Simulation summary

non-crystalline InGaZnO₄, Ga atom (bonded to 5 O; 2.89 Å from the defect) at interstitial H (charge +1; as a hydroxyl; nearest metals Ga at 2.4 Å, Zn at 2.4 Å, Zn at 2.5 Å, Zn at 2.8 Å and Ga at 2.9 Å)
functional: DFT (r2SCAN)
remark: not checked against measurements; a learned potential made the glass; without the cell's charged background, about 0.2 eV higher per unit of positive charge; with the core hole its sign may differ
initial-state gallium 1s core-electron binding energy minus its mean value in the film without defects: -0.51 eV
initial-state ΔBE(Ga 1s) vs. the same atom without the defect: 0.03 eV